free-standing (101) slab of polar orthorhombic (Pca21) HfO2 with 8 cation layers, P ∥ c, 1×2 cell, 1 O²⁻ moved (P− face → P+ face) per 73 Å² / r²SCAN on r²SCAN+rVV10 geometries (remark: not checked against measurements; the bare film is only metastable) / reaction energy per pair of charges placed on the surfaces, relative to the clean slab (negative if favourable) -1.759 eV
substrate-free Hf0.5Zr0.5O2 film 5 cation layers thick, cut parallel to the (111) plane of the non-polar Pbcn crystal, Miller indices referred to a 4.9 × 5.7 × 5.2 Å cell, alternating Hf and Zr planes, 2 O replaced by NH per 48 Å² cell on each surface / r²SCAN on r²SCAN+rVV10 geometries (remark: not checked against measurements; the bare film is only metastable; it may have no barrier to the lower form; only metastable) / ΔE_rxn of the bare slab with NH3, evolving H2O, per O exchanged for NH (negative if exothermic) 1.241 eV